Simulation summary

According to PBEsol, a (110)-oriented surface of Ta-W compound TaW (space group Cmme) (film 6.6 angstroms in thickness) has a surface energy of 3.55 J m-2. At the HSE06@PBE level, the (110) surface of Cs3BrI2 (space group P4/mmm) (12.5 Å film) shows an ionization energy of 5.74 eV. At the PBEsol level, the lithium iron germanide LiFe₆Ge₄ (space group R3̄m) shows a formation energy from the elements of -0.22 eV atom⁻¹. At the PET-OMAD-S (machine-learned potential) level, the tantalum niobium carbide Ta₂Nb₂C₃ (space group R3m) shows a V/N of 12.2 A^3/atom. According to r2SCAN, a free-standing 2D crystal of TiPI (space group P3m1) (1L) (remark: doubtful) has an electron affinity of 3.82 eV. At the HSE06 level, a slab cut parallel to the (110) plane of zinc selenide ZnSe (~12 Å thick, outermost Se replaced by S) shows a computed lowest direct band-gap energy E_dir of 2.663 eV. At the r2SCAN level, spinel Rh₂CdO₄ shows a V/N of 12.2 A^3/atom. At the PBE level, a W-on-Nb substitution (W_Nb) in full-Heusler AlFe₂Nb (substituted fraction x = 1/8) shows a cell parameter a of 5.899 Å, an avg. dopant–NN distance (8 neighbors) of 2.522 Å and a volume change per atom of -0.449 %.